Simulation summary

compound & space group & case & theory & remark & result \\
\hline
HfZr3Ni4Sn4 & P-43m & - & GGA-PBEsol & - & hole eff. mass (directional harmonic avg.) 0.604 m0; Voigt–Reuss–Hill shear modulus 80.73 GPa; Young's modulus (Voigt–Reuss–Hill average) 202.2 GPa; ω$_{max}$(Γ) of the simulation cell 236.5 cm-1; HfNiSn–ZrNiSn mixing energy (F$\bar{4}$3m endmembers as reference) 0.214 meV per atom; Poisson's ratio (Voigt–Reuss–Hill average) 0.253 \\
cubic BAs & F-43m & +3% biaxial strain in the (001) plane, other dimensions held & WC & - & hole eff. mass (directional harmonic avg.) 0.215 m0 \\
nitratine (NaNO$_3$) & - & at 7.5 gigapascals & r²SCAN & doubtful & hole eff. mass (directional harmonic avg.) 6.271 m0 \\
rock-salt SrTe & Fm-3m & -0.8% biaxial strain in the (001) plane & GGA-PBEsol & - & hole eff. mass (directional harmonic avg.) 0.320 m0; E$_{strain}$ 1.482 meV per atom; mean in-plane stress (negative in compression) -0.794 GPa \\